Calculated properties

1. rutile F2Mg, Mg-site Pt (Pt_Mg): DD-RSH-CAM (remark: this charge state isn't settled) distance from the Pt atom to its nearest neighbour, F (charge -1) 2.19 Å, displacement of the Pt atom from the lattice site (charge -1) 0.00 Å, distance from the Pt atom to its nearest neighbour, F (charge -2) 1.96 Å, displacement of the Pt atom from the lattice site (charge -2) 1.16 Å, distance from the Pt atom to its nearest neighbour, Mg (charge -4) 2.58 Å, displacement of the Pt atom from the lattice site (charge -4) 1.75 Å
2. cubic calcium fluoride (CaF2) (#225), Ca-site Pt (Pt_Ca): r²SCAN (remark: this charge state isn't settled) distance from the Pt atom to its nearest neighbour, F (charge +3) 1.97 Å, displacement of the Pt atom from the lattice site (charge +3) 0.00 Å, distance from the Pt atom to its nearest neighbour, F (charge +2) 1.97 Å, displacement of the Pt atom from the lattice site (charge +2) 0.00 Å, distance from the Pt atom to its nearest neighbour, F (charge +1) 2.01 Å, displacement of the Pt atom from the lattice site (charge +1) 0.00 Å